Calculated properties

We ran r2SCAN+rVV10 on Ca4InN (Cmcm) and found that its surface energy of the most stable facet and termination is 0.53 J m-2 and its Φ (lowest-energy face, lowest-energy termination) is 2.75 eV.

When SbTe (P-3m1) is calculated with r2SCAN+rVV10, the surface energy of the most stable facet and termination is 0.14 J m-2.

We ran r²SCAN on GdYAl (Pnma) and found that its surface energy of the most stable facet and termination is 1.05 J m-2 and its Φ (lowest-energy face, lowest-energy termination) is 3.10 eV.

When Sc₂SbS (Pnma, no. 62) is calculated with r²SCAN, the surface energy of the most stable facet and termination is 0.86 J m-2 and the Φ (lowest-energy face, lowest-energy termination) is 4.22 eV.